Computed values

[r2SCAN] baddeleyite-type hafnium(IV) oxide, complex of a carbon-for-oxygen substitution and hydrogen at an interstitial site, net charge +3, at the O lattice position having 3 Hf atoms 2.04 to 2.14 Å away: Bader charge on a single O atom at 4.2 Å from the defect centre = -1.31 e, Bader charge on a single O atom at 4.4 Å from the defect centre = -1.32 e
[r²SCAN on r²SCAN+rVV10 geometries] Ir(111), with a quarter layer of O in fcc hollows (2×2), O atom (in C2H3O; bonded to C, and to Ir of the surface) of reacted acetic acid (split into C2H3O (on Ir and O) and OH (on Ir)), coverage 0.98 per nm² (remark: other products may be lower): ground-state q_Bader(O) = -1.11 e, Bader atomic charge q(O) in the core-hole final state, hole charge counted = -0.70 e, adsorbate's uptake of Bader electrons in response to core ionisation (overstates the charge transfer) = 0.61